Calculated properties

At the r²SCAN+rVV10 level, a (101)-oriented AlGa4CuTe8 surface in P-42m, #111 (terminated by 2 Te over 2 Ga, from the bulk band edges) shows an E_vac − E_VBM of 5.15 eV.
According to r²SCAN+U, V2SrO5 in Pmmn, #59 has a V/N of 13.3 A^3/atom.
At the HSE06 level, Hg vacancy in Hg2CdTe3 in Cc (site 4a at 0 0.08 0) (remark: further charges may be stable) shows a charge-state transition level (+2/0) referenced to the VBM of 0.02 eV, a charge-state transition level (+2/0) under the CBM of 0.45 eV, a charge-state transition level (0/−2) referenced to the VBM of 0.25 eV and a charge-state transition level (0/−2) under the CBM of 0.23 eV.
According to r2SCAN, a vacancy on the As sublattice neighboring Sn on the Ga site (V_As–Sn_Ga) in gallium arsenide (remark: Sn_Ga–v_As can rearrange into a lower defect) has a charge-state transition level (+2/0) referenced to the VBM of 0.41 eV.
At the r²SCAN+rVV10 level, NpS2I2 in C2/m shows a net spin moment of 0.00 μB per atom.
At the r²SCAN with HSE06 band edges level, a native N interstitial (N_i) in Hf3O3N2 in Cm, #8 shows a no. of unpaired electrons for defect charge +3 of 0.00, a no. of unpaired electrons for defect charge +1 of 0.00, a no. of unpaired electrons for defect charge 0 of 1, a no. of unpaired electrons for defect charge -1 of 0.00 and a no. of unpaired electrons for defect charge -3 of 0.00.
According to r²SCAN with HSE06 band edges, Cr on Zn's site in ZnGa2SiAs4 in I-42m has a no. of unpaired electrons for defect charge +1 of 3, a no. of unpaired electrons for defect charge 0 of 4 and a no. of unpaired electrons for defect charge -1 of 5.
At the r2SCAN level, a (001)-oriented Sc7C5 surface in C2/m, #12 (terminated by Sc over C) shows an averaged surface energy E_surf of 1.23 J/m2 and an average isotropic surface stress (positive = tensile) of -0.2 N/m.
At the HSE06 level, Ge vacancy in Ge(SeO3)2 in P21/c shows a charge-state transition level (+2/+1) referenced to the VBM of 0.90 eV, a charge-state transition level (+2/+1) under the CBM of 4.93 eV, a charge-state transition level (+1/0) referenced to the VBM of 1.31 eV, a charge-state transition level (+1/0) under the CBM of 4.52 eV, a charge-state transition level (0/−2) referenced to the VBM of 2.59 eV and a charge-state transition level (0/−2) under the CBM of 3.24 eV.
According to HSE06, a (100)-oriented Sn2Mg3O7 surface in Cmc2_1, #36 (terminated by O over Mg, from the bulk band edges) has an electron affinity (EA) of 3.52 eV.
According to r²SCAN+rVV10 with HSE06 band edges, Al on the Mg site (Al_Mg) in Cd4MgSe5 in I-4, #82 (Δμ at the growth limit of lowest defect ΔHf) has a ΔEf(q = +1) with the Fermi energy at the VBM of -1.65 eV and a ΔEf(q = 0) with the Fermi energy at the VBM of 0.27 eV.
At the r²SCAN with HSE06 band edges level, the H interstitial (H_i) in hafnon (hafnium silicate) (Δμ at the growth limit of lowest defect ΔHf) shows a ΔEf(q = +1) with the Fermi energy at the VBM of -1.83 eV and a ΔEf(q = -1) with the Fermi energy at the VBM of 7.38 eV.